{"formula": "Zr₂Ta₂MoC₅", "sg": "Cm", "xc": "PBEsol+DMFT", "highest long-lived on-site d-electron moment in the paramagnetic (PM) phase [μB]": 0.095, "maximum instantaneous local moment of a d shell [μB]": 1.744}
{"formula": "Ti₃IrCo₂", "sg": "P4/mmm", "xc": "PBEsol+DMFT", "highest long-lived on-site d-electron moment in the paramagnetic (PM) phase [μB]": 0.477, "maximum instantaneous local moment of a d shell [μB]": 1.626}
{"formula": "Mn4AlSnC2", "sg": "P-6m2", "case": "(11-20) surface, 4.4 Å film", "xc": "PBEsol+DMFT", "remark": "not the ground state", "highest long-lived on-site d-electron moment in the paramagnetic (PM) phase [μB]": 2.579, "maximum instantaneous local moment of a d shell [μB]": 2.988}
{"formula": "CoCu₆Al", "sg": "R3̄m", "case": "Au_{Co}, 1 in 4", "xc": "PBEsol+DMFT", "highest long-lived on-site d-electron moment in the paramagnetic (PM) phase [μB]": 1.234, "maximum instantaneous local moment of a d shell [μB]": 1.659}
{"formula": "HfTi₂C", "sg": "Cmmm", "case": "(100) surface, 4.6 Å film", "xc": "PBEsol+DMFT", "highest long-lived on-site d-electron moment in the paramagnetic (PM) phase [μB]": 0.176, "maximum instantaneous local moment of a d shell [μB]": 1.578, "quasiparticle mass enhancement": 1.125}
{"formula": "vanadium diselenide (VSe₂)", "sg": "R3m", "case": "two-dimensional structure, 1 layer", "xc": "PBEsol+DMFT", "highest long-lived on-site d-electron moment in the paramagnetic (PM) phase [μB]": 0.612, "maximum instantaneous local moment of a d shell [μB]": 1.866, "quasiparticle mass enhancement": 1.668}
{"formula": "FePtCo₂Mn₈", "sg": "Pm", "xc": "PBEsol+DMFT", "highest long-lived on-site d-electron moment in the paramagnetic (PM) phase [μB]": 1.277, "maximum instantaneous local moment of a d shell [μB]": 2.413, "quasiparticle mass enhancement": 2.369}
{"formula": "ScMnFe2C", "sg": "P4/mmm", "xc": "PBEsol+DMFT", "highest long-lived on-site d-electron moment in the paramagnetic (PM) phase [μB]": 1.362, "maximum instantaneous local moment of a d shell [μB]": 2.251}
{"formula": "Pd₂SnTe₃Se₃", "sg": "Cm", "case": "neutral V_{Pd} (site 1 of 2), 27-atom cell", "xc": "PBEsol+DMFT", "highest long-lived on-site d-electron moment in the paramagnetic (PM) phase [μB]": 0.052, "maximum instantaneous local moment of a d shell [μB]": 0.869}
{"formula": "delafossite cuprous aluminate", "sg": "R3̄m", "case": "Pd_{Cu}, 1 in 16", "xc": "PBEsol+DMFT", "highest long-lived on-site d-electron moment in the paramagnetic (PM) phase [μB]": 0.438, "maximum instantaneous local moment of a d shell [μB]": 0.815}
{"formula": "orthorhombic iron disilicide", "case": "Cl_{Fe} (site 2 of 2), 1 in 16", "xc": "PBEsol+DMFT", "highest long-lived on-site d-electron moment in the paramagnetic (PM) phase [μB]": 0.131, "maximum instantaneous local moment of a d shell [μB]": 1.577}
{"formula": "Ti4MoCu3", "sg": "P4/mmm", "case": "Mn substituting for Mo, 1 in 4", "xc": "PBEsol+DMFT", "highest long-lived on-site d-electron moment in the paramagnetic (PM) phase [μB]": 0.603, "maximum instantaneous local moment of a d shell [μB]": 1.994}
{"formula": "ZrNi4P2", "sg": "P42/mnm", "xc": "PBEsol+DMFT", "highest long-lived on-site d-electron moment in the paramagnetic (PM) phase [μB]": 0.077, "maximum instantaneous local moment of a d shell [μB]": 0.995}
{"formula": "Ni₈Ge", "sg": "I4/mmm", "case": "neutral V_{Ni} (next to 2 Ge and 10 Ni), 27-atom cell", "xc": "PBEsol+DMFT", "highest long-lived on-site d-electron moment in the paramagnetic (PM) phase [μB]": 0.312, "maximum instantaneous local moment of a d shell [μB]": 1.035}
{"formula": "V₃GaC", "sg": "Cmcm", "xc": "PBEsol+DMFT", "highest long-lived on-site d-electron moment in the paramagnetic (PM) phase [μB]": 0.187, "maximum instantaneous local moment of a d shell [μB]": 1.846, "quasiparticle mass enhancement": 1.311}
{"formula": "Fe4Pt3Ni", "sg": "P4/mmm", "case": "(110) surface, 3.8 Å film", "xc": "PBEsol+DMFT", "highest long-lived on-site d-electron moment in the paramagnetic (PM) phase [μB]": 2.859, "maximum instantaneous local moment of a d shell [μB]": 2.997}
{"formula": "RuIr₂Co₂", "sg": "R3̄m", "case": "(0001) surface, 10.5 Å film", "xc": "PBEsol+DMFT", "highest long-lived on-site d-electron moment in the paramagnetic (PM) phase [μB]": 0.699, "maximum instantaneous local moment of a d shell [μB]": 1.621, "quasiparticle mass enhancement": 1.699}
{"formula": "LaMnTiGe₂", "sg": "I4̄m2", "case": "(100) surface, 4.1 Å film", "xc": "PBEsol+DMFT", "highest long-lived on-site d-electron moment in the paramagnetic (PM) phase [μB]": 2.220, "maximum instantaneous local moment of a d shell [μB]": 2.818}
{"formula": "YFeGe₂", "sg": "R3̄m", "case": "neutral V_{Y}, 32-atom cell", "xc": "PBEsol+DMFT", "remark": "not the ground state", "highest long-lived on-site d-electron moment in the paramagnetic (PM) phase [μB]": 1.491, "maximum instantaneous local moment of a d shell [μB]": 2.173}
{"formula": "Mn2Co2SiGe", "sg": "P-6m2", "xc": "PBEsol+DMFT", "highest long-lived on-site d-electron moment in the paramagnetic (PM) phase [μB]": 2.538, "maximum instantaneous local moment of a d shell [μB]": 2.943}
{"formula": "IrCo₃Ag₃Cu", "sg": "P4̄m2", "xc": "PBEsol+DMFT", "highest long-lived on-site d-electron moment in the paramagnetic (PM) phase [μB]": 1.732, "maximum instantaneous local moment of a d shell [μB]": 1.909}
{"formula": "Ba₂CoAgN", "sg": "P4/mmm", "xc": "PBEsol+DMFT", "highest long-lived on-site d-electron moment in the paramagnetic (PM) phase [μB]": 1.067, "maximum instantaneous local moment of a d shell [μB]": 1.805}
{"formula": "MgZrPdIn", "sg": "F4̄3m", "xc": "PBEsol+DMFT", "highest long-lived on-site d-electron moment in the paramagnetic (PM) phase [μB]": 0.006, "maximum instantaneous local moment of a d shell [μB]": 0.713, "quasiparticle mass enhancement": 1.007}
{"formula": "NiAlPb", "sg": "F4̄3m", "xc": "PBEsol+DMFT", "highest long-lived on-site d-electron moment in the paramagnetic (PM) phase [μB]": 0.000, "maximum instantaneous local moment of a d shell [μB]": 0.941, "quasiparticle mass enhancement": 1.083}
{"formula": "Mg₂InCr₃S₈", "sg": "R3̄m", "xc": "PBEsol+DMFT", "remark": "not the ground state", "highest long-lived on-site d-electron moment in the paramagnetic (PM) phase [μB]": 3.165, "maximum instantaneous local moment of a d shell [μB]": 3.365}
{"formula": "Rh₃Al₄", "sg": "C2/m", "xc": "PBEsol+DMFT", "highest long-lived on-site d-electron moment in the paramagnetic (PM) phase [μB]": 0.043, "maximum instantaneous local moment of a d shell [μB]": 1.120, "quasiparticle mass enhancement": 1.050}
{"formula": "TaVSi₂As₂", "sg": "P4mm", "xc": "PBEsol+DMFT", "highest long-lived on-site d-electron moment in the paramagnetic (PM) phase [μB]": 0.125, "maximum instantaneous local moment of a d shell [μB]": 1.799}
{"formula": "Fe₄CoAl₂", "sg": "R3̄m", "case": "Pb_{Al}, 1 in 8", "xc": "PBEsol+DMFT", "highest long-lived on-site d-electron moment in the paramagnetic (PM) phase [μB]": 1.974, "maximum instantaneous local moment of a d shell [μB]": 2.402}
{"formula": "Fe₄Co₅", "sg": "I4/mmm", "xc": "PBEsol+DMFT", "highest long-lived on-site d-electron moment in the paramagnetic (PM) phase [μB]": 2.241, "maximum instantaneous local moment of a d shell [μB]": 2.586}
{"formula": "CoPtNi₅", "sg": "R3m", "xc": "PBEsol+DMFT", "highest long-lived on-site d-electron moment in the paramagnetic (PM) phase [μB]": 1.222, "maximum instantaneous local moment of a d shell [μB]": 1.762, "quasiparticle mass enhancement": 2.500}
{"formula": "PtPdNi₆", "sg": "P4/mmm", "xc": "PBEsol+DMFT", "highest long-lived on-site d-electron moment in the paramagnetic (PM) phase [μB]": 0.457, "maximum instantaneous local moment of a d shell [μB]": 1.056}
{"formula": "NbV4Pt5", "sg": "P4/mmm", "xc": "PBEsol+DMFT", "highest long-lived on-site d-electron moment in the paramagnetic (PM) phase [μB]": 0.373, "maximum instantaneous local moment of a d shell [μB]": 1.954}